SnO2 (P42/mnm) with Cl on 2.08% of the O sites (1.1×10²¹ cm⁻³), periodic array of neutral dopants, at the undoped r2SCAN lattice, site symmetry mm2, no spin-orbit coupling by LAK on r2SCAN geometries (remark: the same calculation in HSE06 missed its lab check; another form is close in energy, and other methods may prefer it) → m*_opt ∥ c (undoped host, rigid bands, same n) 0.358 m_0, rigid-band optical mass m*_opt perpendicular to c of the undoped crystal at matched electron density 0.439 m_0
zirconium-doped P6₃mc ZnO with 2.08% substitution on the zinc sublattice (8.8×10²⁰ dopant atoms/cm³), periodic array of neutral dopants, at the undoped r2SCAN lattice, no spin-orbit coupling by r2SCAN (remark: the same calculation in HSE06 missed its lab check) → m*_opt ∥ c (undoped host, rigid bands, same n) 0.509 m_0, rigid-band optical mass m*_opt perpendicular to c of the undoped crystal at matched electron density 0.530 m_0